DFT (r2SCAN) gives Zr3Al (space group P42/n) (no spin) a ΔEf of -0.2 eV atom⁻¹.

r2SCAN+rVV10 gives BaHgSnTe4 (space group Ama2, no. 40) a ΔEf of -0.7 eV atom⁻¹.

r2SCAN+rVV10 gives ordered AuCd0.5Zn0.5 (space group Fm-3m, no. 225) a ΔEf of -0.2 eV atom⁻¹.

DFT (r2SCAN) predicts that Cu2FeS3 (space group Imm2, no. 44) has a ΔEf of -0.4 eV atom⁻¹.

DFT (r2SCAN) gives Ni6Ir (space group C2) a ΔEf of 0.0 eV atom⁻¹.

DFT (r2SCAN) predicts that YRhSb (space group P-62m, no. 189) has a ΔEf of -1.1 eV atom⁻¹.

DFT (r2SCAN) predicts that SrYSnSb3 (space group R-3m) has a ΔEf of -0.8 eV atom⁻¹.

r2SCAN+U gives InTi2RuO5 (space group Pm, no. 6) a ΔEf of -2.5 eV atom⁻¹.